First-principles data

| Compound | Space group | Case | observed | Functional | Strong-absorption onset (α = 10 μm⁻¹) [eV] | Reflectance at 589 nm [%] | Index of refraction n for 589 nm light | 589 nm extinction coefficient | Index of refraction n for 193 nm light | 193 nm extinction coefficient |
|---|---|---|---|---|---|---|---|---|---|---|
| MnO₈Sc₂Te | Cmmm | antiferromagnetic order between adjacent (010) planes | - | DFT (PBEsol) | 2.371 | 23.79 | 2.877 | 0.262 | 1.782 | 1.347 |
| chalcopyrite CuGaSe₂ | - | (110) in-plane biaxial strain of -1.6% | unstrained CuGaSe2 (I-42d): refractive index = 2.74 (single crystal, at 2480 nm) | DFT (PBEsol) | 1.553 | 35.51 | 3.271 | 1.431 | 2.038 | 2.067 |